{"compound": "NbWV2Ge2", "space_group": "#99", "method": "DFT-HSE06", "remark": "doubtful: the cell is unstable against strain in DFT", "C11 [GPa]": 224.3, "C12 [GPa]": 277.6, "C13 [GPa]": 141.6, "C33 [GPa]": 396.1, "C44 [GPa]": 95.56}
{"compound": "RhNiSb", "space_group": "#129", "method": "DFT-r2SCAN", "ρλ along the c-axis [10⁻¹⁶ Ω m²]": 39.93}
{"compound": "Mg3Au4Sn", "space_group": "#229", "method": "PET-OMat-S (machine-learned potential)", "longitudinal sound velocity vl (polycrystalline) [km s⁻¹]": 3.254, "polycrystalline transverse sound velocity [km s⁻¹]": 1.539, "Debye temperature ΘD from the average sound velocity [K]": 193.2}
{"compound": "RhIn2", "space_group": "Cmc21", "method": "WC", "computed energy gap [eV]": 0.00}